{"compound": "tetragonal In5Pd", "space_group": "P4/mmm", "system": "uniaxially strained by +1.5% along [110], zero transverse strain", "method": "LDA", "density of states within about 0.2 eV of the Fermi level [states/eV per atom]": 0.368, "energy relative to the unstrained cell [meV/atom]": 1.275, "uniaxial stress, positive in tension [GPa]": 1.160}
{"compound": "orthoenstatite-type MgGeO3", "system": "biaxially strained by -1.5% in the (001) plane", "method": "r2SCAN", "remark": "doubtful", "hole mass (harmonic mean over directions) [m_e]": 6.427}
{"compound": "MnP-type VS", "system": "uniaxially strained by +1.6% along [100], zero transverse strain", "method": "PBEsol+DMFT", "largest lasting moment of a d shell in the paramagnet [μB]": 0.486, "largest instantaneous moment of a d shell [μB]": 1.908, "mass enhancement of the quasiparticles": 1.561}
{"compound": "cubic AuCo4Ta", "space_group": "F-43m", "method": "TM", "remark": "doubtful", "formation energy [eV per atom]": -0.09}
{"compound": "orthorhombic Al5CdIr6", "space_group": "Cmmm", "method": "PBEsol", "computed band gap [eV]": 0.00}
{"compound": "Mo2CrRuN4", "space_group": "P3m1", "system": "P3m1 order with 4% unlike pairs", "method": "WC", "density of states within about 0.4 eV of the Fermi level [states/eV per atom]": 0.607}
{"compound": "rhombohedral AlErB2O6", "space_group": "R-3", "method": "HSE06", "magnetic moment [μB per atom]": 0.30}
{"compound": "La4In2O", "space_group": "I4/mmm", "method": "LDA", "formation energy [eV per atom]": -1.17}
{"compound": "rhombohedral SnInCu", "space_group": "R-3m", "method": "TM", "remark": "doubtful: it includes the strain energy of another functional's geometry", "formation energy [eV per atom]": 0.05}
{"compound": "trigonal Mo2NbHfN4", "space_group": "P-3m1", "system": "P-3m1 ordering, 33% unlike pairs", "method": "PET-OMat-S (machine-learned potential)", "shear modulus (Hill average) [GPa]": 140.7, "Young's modulus (Hill average) [GPa]": 365.0, "highest zone-centre vibration of the computed cell [cm⁻¹]": 622.6, "energy relative to the P3m1 order [meV/atom]": 0.444, "Poisson's ratio (Hill average)": 0.297, "longitudinal speed of sound in a polycrystal [km/s]": 6.938}
{"compound": "trigonal Cd2BeMgTe4", "space_group": "P3m1", "method": "PBEsol", "density [g/cm³]": 5.156, "mean distance to the nearest neighbour [Å]": 2.664, "lattice constant a [Å]": 4.407, "lattice constant c [Å]": 14.71, "mean distance from the Cd site to its 4 nearest neighbours [Å]": 2.775}
{"compound": "hexagonal Al5Fe", "space_group": "P-62m", "system": "antiferromagnetic order between adjacent (10-10) planes", "method": "LDA", "magnetic moment [μB per atom]": 0.00}
{"compound": "tetragonal Ti2LaBaO6", "space_group": "P4/mmm", "system": "under an applied pressure of 15 GPa", "method": "PBEsol+DMFT", "largest lasting moment of a d shell in the paramagnet [μB]": 0.165, "largest instantaneous moment of a d shell [μB]": 1.260, "mass enhancement of the quasiparticles": 1.320}
{"compound": "monoclinic Mo2ZrS8", "space_group": "C2/m", "method": "r²SCAN-L", "remark": "doubtful: it includes the strain energy of another functional's geometry", "formation energy [eV per atom]": -0.66}
{"compound": "tetragonal Ru4LaCaGe4", "space_group": "P4/mmm", "method": "r2SCAN", "formation energy [eV per atom]": -0.65}
{"compound": "HfAlN", "space_group": "P4/nmm", "method": "PBEsol", "density of states within about 0.2 eV of the Fermi level [states/eV per atom]": 0.307, "shear modulus (Hill average) [GPa]": 91.87, "Young's modulus (Hill average) [GPa]": 225.9, "elastic constant C11 [GPa]": 336.1, "elastic constant C12 [GPa]": 151.5, "elastic constant C13 [GPa]": 74.62}